Simulation summary

With r2SCAN+rVV10, we obtain for Mn(MeCp)(CO)3 adsorbed on α-cristobalite SiO2(101) with 4.9 single silanols per nm² (not dissociated, surface concentration 0.61E14 cm-2) a shortest hydrogen bond (O-H···O, from the surface's H to the acceptor) of 1.99 Å and a largest change in Mn-C bond length on adsorption of -0.016 Å.